Computed values

* bare α-Al2O3(0001), C atom (bonded to H, 2 C and Pt; one of 3 alike) of intact adsorbed Pt(MeCp)Me3, coverage 0.73 per nm²: HSE06 ΔSCF on r2SCAN+rVV10 geometries (remark: not checked against measurements) core-level C 1s binding-energy shift (relative to C bonded to H, 2 C and Pt in gaseous Pt(MeCp)Me3, a mean over 3 such atoms) -0.01 eV